{"formula": "gaseous YH2(NH2)", "case": "name: amidodihydridoyttrium", "xc": "ωB97X-D3(BJ)", "zero-point energy [eV]": 0.897, "lowest harmonic wavenumber [cm-1]": 144, "highest harmonic wavenumber [cm-1]": 3616}